First-principles data

## interstitial hydrogen in low-density amorphous InGaZnO4 (5.53 g/cm³), n = 32 electron-trap sites, EF = E_CBM
HISS results
remark: a learned potential made the glass
percentage of sites with q = +1 as the lowest-energy charge state: 88 %
percentage of sites with q = -1 as the lowest-energy charge state: 12 %

## dmpd adsorbed on Ru(0001), dmpd: 2,4-dimethylpentadienyl
rev-vdW-DF2 results
q_Bader(ads): -0.61 e
ΔΦ upon adsorption (1 adsorbate per 1.02 nm²): -1.23 eV
maximum harmonic vibrational wavenumber of the adsorbate: 3048 cm-1

## a-SiO2 with a surface OH coverage of 4.1 per nm², tetrakis(dimethylamido)hafnium adsorbed on a full inhibitor layer of bis(dimethylamino)dimethylsilane (bound by SiMe2(NMe2)2 + H* → SiC4H12N* + C2H7N; 2.1 per nm²), surface cell area 1.45 nm², p = 10 Pa
transition-state theory on HSE06-D3(BJ)//r2SCAN+rVV10 results
remark: not checked against measurements; one patch of a glass that a learned potential made; the slab has a lower form; with estimated vibrations
log10 θ_mol,eq (fractional, non-reactive) at 250 °C: -8.8

## clean molybdenum (110) surface, inhibitor layer of bis(dimethylamino)dimethylsilane (bound by SiMe2(NMe2)2 → SiC6H17N2* + ½ H2), 1.54 nm² surface unit cell
r2SCAN+rVV10 results
remark: this method missed its lab check on layers' densities and losses; the full layer is bonded otherwise than a lone molecule
incremental reaction energy per molecule from 1.3 to 2 molecules per nm²: -0.76 eV

## ligand loss from Al(CH3CH(CH2)CH3)2Cl* to give Al(CH3CH(CH2)CH3)Cl* and CH3CH(CH2)CH3* on aluminum/scandium-terminated Al3Sc(111)
optB88-vdW//rev-vdW-DF2 results
remark: this method puts whole depositions too far uphill
ΔE_rxn (species adsorbed separately): 0.04 eV

## methyl-terminated OSG (SiCOH) with Me/Si ≈ 0.67 (Si27C18O45H54 cell), one H2O molecule
transition-state theory on r2SCAN+rVV10 results
remark: not checked against measurements; the glass is a bond-switching model; uncertain by an order of magnitude or more; a real film may be far more permeable; in some cells a lower path may be missing, or the top is approximate, as no saddle converged
base-10 logarithm of the dilute-gas permeability P in mol/(m s Pa) at 200 °C, median across 5 cells: -13.8
base-10 logarithm of the dilute-gas permeability P in mol/(m s Pa) at 400 °C, median across 5 cells: -14.0

## 4H-silicon carbide (P63mc, #186), Os-for-Si substitution, quasi-cubic Si site, spin moment 2 μB in charge state +2 and 1 μB in charge state +1
hybrid DFT (HSE06) results
transition level ε(+/2+) measured from the VBM: 0.33 eV
transition level ε(+/2+) measured down from the CBM: 2.82 eV

## antipolar orthorhombic (Pbca) Hf0.5Zr0.5O2 with Ce on 6.25% of the cation sites, stress-free, one quasi-random Hf15Zr15Ce2O64 cell
r2SCAN+rVV10 results
V per cation: 33.75 Å³

## slab of Si(110) whose top-layer atoms are each capped with one H, etch step (*Si)(*SiH)2Si(OH) + H2O(g) → (*SiH)2Si(OH)2 + *SiH (H2O breaking the Si-Si back bond), 1.25 nm² supercell
r2SCAN+rVV10 results
change Δp in the outward component of the cell's electric dipole moment from the starting surface to the activated complex: 0.38 e Å
charge q on the reacting O at the TS geometry by Hirshfeld partitioning: -0.12 e
charge q on the reacting H at the TS geometry by Hirshfeld partitioning: 0.12 e
change Δp in the outward component of the cell's electric dipole moment from the starting surface to the final state with products adsorbed: 0.11 e Å

## m-hafnium oxide, N-for-O substitution, charge 0, spin 1/2, on the O site with 3 Hf at a mean 2.08 Å, about C1 symmetry, nucleus: Hf with 6 O at 2.03 to 2.25 Å and 1 N at 2.18 Å, 2.18 Å from the atom with the most spin
PBEsol on HSE06 geometries results
remark: this charge is never the stable one; the isotropic part lacks core polarization
isotropic hyperfine coupling constant of ¹⁷⁷Hf: -16.1 MHz
axial hyperfine constant b of hafnium-177 with A∥ = a + 2b: -0.47 MHz

## substitutional defect Se_In in an unsupported InSe sheet one monolayer thick
hybrid DFT (HSE06) results
remark: not checked against measurements
E_f (q = 0) vs. solid Se and solid In: 2.73 eV
energy of formation when neutral, indium-rich environment: 4.03 eV
energy of formation when neutral, selenium-rich environment: 1.44 eV

## adsorbate-free Rh(111), surface Rh atom (bonded to 9 Rh, and to O of the adsorbate; 0.1 Å above the adsorbate-free surface's top heavy atom) beside intact adsorbed MeOH, at a coverage of 1.01/nm²
RPBE ΔSCF on r2SCAN+rVV10 geometries results
Rh 3d5/2 binding energy (referenced to the Fermi level, calibrated to one measured line): 307.01 eV
Rh 3d5/2 BE shift from the substrate signal: -0.21 eV